DFT results

r2SCAN gives the (11-20) surface of BaRhPd₂Ga₄ in R-3m, no. 166 (6.4 Å thick) a WF of 3.7 eV.
LDA gives Va_W (q = 0) in V₂W in I4/mmm, no. 139 (cell size N_atoms = 27) a D(E) averaged from about 0.4 eV below to about 0.4 eV above EF of 1.263 states/eV per atom.
LDA gives Sb_P in Ti₄CP₂N in P-3m1, no. 164 (1-in-8 replacement) a D(E) averaged from about 0.4 eV below to about 0.4 eV above EF of 0.458 states/eV per atom.
PBEsol predicts that Zr₆Cu₂PN in C2/m, no. 12 has a bulk modulus B of 136 GPa.
r2SCAN gives Va_Si (q = 0) (site 3 of 3) in Hf₃Co₂Ni₄Si₆ in C2/m, no. 12 (cell size N_atoms = 45) an average outward displacement of the defect's nearest neighbors of -0.144 Å and a greatest distance moved by any host atom of 0.296 Å.
rev-vdW-DF2 predicts that a neutral C interstitial in Ir3Pt in I4/mmm (32-atom cell, Pt-rich) (remark: doubtful: it includes the strain energy of another functional's geometry) has a formation energy of 2.3 eV.
SCAN+rVV10 predicts that Fr₂NaInF₆ in Fm-3m, no. 225 (remark: doubtful) has a hole effective mass (harmonic mean over directions) of 3.335 mₑ.
r2SCAN gives Hf₄Ti₄Al₁₅Ga in Cm, no. 8 (far configuration) a D(E) averaged from about 0.4 eV below to about 0.4 eV above EF of 0.368 states/eV per atom and a pair binding energy (negative = bound) of -0.011 eV.
PBEsol+DMFT gives the (010) surface of VCr5 in Cmmm (12.0 Å film) a largest lasting magnetic moment of any d shell in the paramagnetic regime of 0.450 μB, a highest instantaneous on-site magnetic moment of the d electrons of 2.195 μB and a QP mass enhancement of 1.357.
r2SCAN predicts that the (100) surface of La₂Ni₂In in P4/mbm, no. 127 (3.8 Å thick) has a D(E) averaged from about 0.2 eV below to about 0.2 eV above EF of 0.664 states/eV per atom.
r2SCAN gives Hf₂TaFe in Fmmm, no. 69 a D(E) averaged from about 0.4 eV below to about 0.4 eV above EF of 0.922 states/eV per atom, a spin polarization ratio near the Fermi energy of -3.72 % and a highest spin magnetic moment among all atomic sites of 1.513 μB.
r2SCAN gives Cr₂Al₃ in P4₁32, no. 213 (remark: doubtful: it includes the strain energy of another functional's geometry) a formation energy per atom of 0.0 eV atom⁻¹. Measurements on Cr0.4Al0.6 (alloy) find a formation enthalpy of -3.6 kcal/mol.
PET-MAD-S 1.6 (machine-learned potential) gives SrMgAgZn in R3m a G_VRH of 17.45 GPa, a Hill Young's modulus EH of 45.09 GPa, an elastic constant C11 of 73.54 GPa, an elastic constant C12 of 34.16 GPa, an elastic constant C13 of 16.36 GPa and an elastic constant C33 of 53.81 GPa.
PBEsol predicts that Y₅Nb₂O₁₂ in C2/m, no. 12 has a cell volume per atom of 13 Å³ per atom.
PBEsol predicts that the (110) surface of TiRuCoGe in F-43m, no. 216 (4.2 Å thick) has a net magnetization of 0.0 Bohr magnetons per atom.
r2SCAN gives CoAgCu₄ in P4mm, no. 99 a cell length a of 2.603 Å, a cell length c of 10.98 Å, a ρ of 9.394 g/cm3, an average nearest-neighbor distance of 2.531 Å and a smallest interatomic separation of 2.506 Å.
PBEsol predicts that the (10-10) surface of ScTiSnN in P6₃mc, no. 186 (13.7 Å thick) has a computed band gap Eg of 0.0 eV.
PBEsol predicts that TiW3 in R-3m has a cell volume per atom of 16 Å³ per atom.
r²SCAN+SOC predicts that PtTe₅ in Cmmm, no. 65 (remark: doubtful) has a D(E) averaged from about 0.4 eV below to about 0.4 eV above EF of 0.296 states/eV per atom.
r2SCAN predicts that Va_O (q = 0) (6-fold site) in Ca₆InO₈ in Fm-3m, no. 225 (cell size N_atoms = 30) has an average outward displacement of the defect's nearest neighbors of 0.149 Å and a greatest distance moved by any host atom of 0.176 Å.
HSE12s gives the (100) surface of BeHgS₂ in Pna2₁, no. 33 (6.4 Å thick) an ionization potential of 6.8 eV.
OFR2 gives the (100) surface of RuPdGeSi in Pmn2₁, no. 31 (9.4 Å thick) (remark: doubtful: it includes the strain energy of another functional's geometry) a specific surface energy of 1.8 J/m^2.
PBEsol gives the (11-20) surface of SrAgCu₂ in R3m, no. 160 (8.6 Å thick) a WF of 3.6 eV.
optPBE-vdW gives Va_Hf (q = 0) (12-fold site) in Hf₃Cu₆Ga₅ in C2/m, no. 12 (cell size N_atoms = 28) a D(E) averaged from about 0.4 eV below to about 0.4 eV above EF of 0.452 states/eV per atom.